Computed values

low-density non-crystalline InGaZnO4 (mass density 5.53 g/cm³), O atom (neighbours Ga at 1.86 Å (which has 4 O), Zn at 1.93 Å (4 O), In at 2.05 Å (5 O)), quenched, defect-free, sample ID 3, 1 eV broadening applied, energy calibrant: measured ZnO peak; r2SCAN with a full core hole (remark: not checked against measurements; a learned potential made the glass); peak cross-section of the O K-edge absorption (1st of 2 peaks): 0.93 Mb; peak cross-section of the O K-edge absorption (2nd of 2 peaks): 0.38 Mb
InGaZnO4 (R3m) with H on 1.56% of the O sites (7.7×10²⁰ cm⁻³), crystal with Ga and Zn in separate layers, periodic array of neutral dopants, site beside 1 Ga and 3 Zn, at the undoped r2SCAN lattice, no spin-orbit coupling; TASK on r2SCAN geometries (remark: not checked against measurements); dopant scattering potential for electrons (rms matrix element times cell volume, between states 0.60 Å⁻¹ apart and 1.09 eV from the band edge): 110 eV Å³
gas-phase proton-transfer reaction CoCl2 + N2H4 → Co(NH2NH)Cl + HCl; collision-limit rate theory on ωB97M-V//ωB97X-D3(BJ) (remark: this method missed its lab check on rates; no saddle was found, and the real rate may be far lower; the pair may be trapped as a complex); log10 of an upper bound on the reaction probability per collision (100 °C, high-pressure limit): -9.0; log10 of an upper bound on the reaction probability per collision (200 °C, high-pressure limit): -7.0; log10 of an upper bound on the reaction probability per collision (300 °C, high-pressure limit): -5.6; log10 of an upper bound on the reaction probability per collision (400 °C, high-pressure limit): -4.7
K adatom on pristine freestanding monolayer h-BN, as adsorbed, periodic sheet model with 72 atoms; HSE06+rVV10 on r2SCAN+rVV10 geometries; highest filled level relative to the vacuum (on the atom's side): -2.64 eV; lowest empty level relative to the vacuum (on the atom's side): -1.82 eV
dissociative electron attachment to gas-phase FeI2 yielding FeI⁻ + I; CCSD(T)//ωB97X-D3(BJ) (remark: not checked against measurements); thermochemical threshold energy at 0 K: 1.57 eV
MoO2I adsorbed on the Si-terminated Mo5Si3(110) surface; rev-vdW-DF2 (remark: this method missed its lab check on binding energies); harmonic free energy of adsorption at 10 Pa (200 °C): -3.00 eV; harmonic free energy of adsorption at 10 Pa (300 °C): -2.69 eV; harmonic free energy of adsorption at 10 Pa (400 °C): -2.37 eV
diamond cubic elemental silicon (Fd-3m, cubic), F_i–C_Si complex, charge 0, spin 1/2, about Cs symmetry, nucleus: Si with 4 Si at 2.35 to 2.41 Å, 4.17 Å from the atom with the most spin, mean of 2 alike; r2SCAN on HSE06 geometries (remark: this charge is never the stable one; probably depends on the cell's size); net spin on the atom (in its Voronoi cell): 0.004 electrons
non-crystalline HfAl2O5, reaction Al-O + HF → Al-F + H-O of one molecule with one Al-O bond, a single typical 1.82 Å bond between the attacked Al (bound to 5 O) and the leaving O (bound to 3 Al, angles to the bond 98° and 132°); r2SCAN+rVV10 (remark: this method missed its lab check on reaction energies; a learned potential made the glass; other bonds change too; the search is unsure in glasses with a metal; the molecule splits at another bond first; the attacked bond doesn't fully break); reaction energy (from the free gas and the empty glass, negative if favourable): -0.38 eV
the aqueous cleavage of the Si-Si bond of SiH2(OH)-SiF3 (a cluster model of silicon) by F⁻, 3 further explicit waters, etchant at 1 mol/L, associative path; LC-ωPBE-D3(BJ)/SMD//B3LYP-D4 (remark: this method missed its lab check); Gibbs energy of the reactant complex relative to the separated reactants (25 °C): 22.1 kJ/mol; Gibbs energy of the first transition state relative to the separated reactants (Si-F forms, 25 °C): 36.3 kJ/mol; Gibbs energy of the first intermediate relative to the separated reactants (adduct, 25 °C): 10.3 kJ/mol; Gibbs energy of the second transition state relative to the separated reactants (Si-Si breaks, 25 °C): 24.2 kJ/mol; Gibbs energy of the second intermediate relative to the separated reactants (with the bond broken and a new group on the center, 25 °C): 23.5 kJ/mol; Gibbs energy of the third intermediate relative to the separated reactants (with the bond broken and a new group on the center, 25 °C): 30.0 kJ/mol
gas-phase reaction TeH(vinyl) → Te + C2H4; ωB97M-V//PBE0-D3(BJ) (remark: not checked against measurements; spin-orbit coupling is treated only roughly); reaction enthalpy at 298 K: 63.4 kJ/mol; Gibbs energy of reaction at 298 K and 1 bar: 35 kJ/mol; Gibbs energy of reaction at 500 K and 1 bar: 16 kJ/mol; Gibbs energy of reaction at 700 K and 1 bar: -3 kJ/mol
cubic aluminium (Fm-3m, cubic), cleavage fracture on a (111) plane decorated with Mn_Al substitutional defects, 3.63 Mn atoms/nm² (1 per 4 primitive surface cells), charge-neutral supercell, cleaved between atomic layers 2.30 Å apart, Mn on the relaxed cleavage surface; r2SCAN meta-GGA; Bader charge of Mn: -0.06 e; shortest Mn-Al distance: 2.731 Å; height of Mn above the outermost host atom: -0.15 Å; magnetic moment of Mn: 3.57 μB
H-covered Ge(001)-2×1, neutral Ga atom on Ge's site, 1.28 nm² cell; HSE06-D3(BJ)//r2SCAN+rVV10 (remark: r2SCAN+rVV10 missed its lab check); segregation energy from the ninth atomic layer to the top atomic layer (negative if favourable): 0.22 eV; segregation energy from the ninth atomic layer to the second atomic layer (negative if favourable): 0.15 eV; segregation energy from the ninth atomic layer to the third atomic layer (between the dimer rows) (negative if favourable): -0.12 eV; segregation energy from the ninth atomic layer to the third atomic layer (under a dimer row) (negative if favourable): 0.29 eV; segregation energy from the ninth atomic layer to the fourth atomic layer (between the dimer rows) (negative if favourable): -0.03 eV; segregation energy from the ninth atomic layer to the fourth atomic layer (under a dimer row) (negative if favourable): 0.19 eV